- P4/mmm MnIr(110) deposited on Fm-3m Cu(110): r2SCAN+rVV10 work of separation 3.62 J/m², shortest distance across 2.39 Å, contact potential 0.338 eV
- P-3m1 PtTe$_2$(0001) deposited on P-3c1 Mg$_4$Nb$_2$O$_9$(0001): r2SCAN+rVV10 (remark: this method failed a lab check: work of separation) work of separation 0.434 J/m²
- Fm-3m ZrN(100) deposited on R-3 MgPSe$_3$(0001): r2SCAN+rVV10 (remark: this method failed a lab check: work of separation) work of separation 1.28 J/m²
- R-3m RbDyO$_2$(0001) deposited on I-42d AgInS$_2$(103), coincidence cell 3: r2SCAN+rVV10 work of separation 0.357 J/m², shortest distance across 3.29 Å, interface dipole -3.82 eV